Simulation summary

Crystal  Symmetry  Case  Method  Remark  Result  experimental value
ordered GaSb<sub>0.75</sub>As<sub>0.25</sub>  P-43m  -  PBEsol  -  volume 27.2 Å^3/atom  -
Ru3Ga  I4/mmm  -  r2SCAN  -  E<sub>form</sub> 0.00 eV per atom  -
WC-type tantalum carbide(11-20) slab  -  10.6 Å film  r²SCAN+SOC  doubtful: it includes the strain energy of another functional's geometry  surface energy γ 2.70 J/m2  TaC (phase not stated): mean surface energy 1.29 J/m² (1373 K)
InAlO<sub>3</sub>  P6<sub>3</sub>/mmc  -  PBE0@PBE  -  calculated band gap 4.70 eV  -
ordered Sb<sub>2</sub>S<sub>0.5</sub>Se<sub>2.5</sub>  -  neutral Se vacancy (site 2 of 3) in a sheet, 20-atom cell  PBEsol  -  E<sub>vac</sub> − E<sub>CBM</sub> 4.62 eV  -
SnGeSb<sub>2</sub>Se<sub>2</sub>Te<sub>3</sub>(010) slab  Cm  11.8 Å film  PBEsol  -  calculated minimum direct band gap 0.580 eV  -
ordered ScSn<sub>0.5</sub>Ge<sub>0.5</sub>SbTe<sub>4</sub>  C222  -  r2SCAN  doubtful: it includes the strain energy of another functional's geometry  E<sub>form</sub> -0.48 eV per atom  -
α-Zr  P63/mmc  (11-20) surface, 11.1 Å film  PBEsol  -  mean nearest-neighbor separation 3.033 Å; extent of the slab's atomic coordinates along the surface normal 9.257 Å; minimum interatomic distance 2.996 Å  -
ordered Mg<sub>0.5</sub>Zn<sub>0.5</sub>F<sub>2</sub>  I4<sub>1</sub>md  -  GW (G0W0 from PBEsol)  -  calculated band gap 8.72 eV  -
aluminum diboride(10-11) slab  P6/mmm  12.2 Å film  PBE  doubtful: it includes the strain energy of another functional's geometry  surface energy γ 1.47 J/m2  -
lithium thiogallate  Pmn2<sub>1</sub>  -  AM05  -  electron effective mass m* 0.32 m_e  -
Mg<sub>2</sub>LaNi(001) slab  Cmcm  8.2 Å film  PBEsol  -  electronic DOS in a window of about ±0.2 eV centered on the Fermi energy 0.710 states/eV per atom  -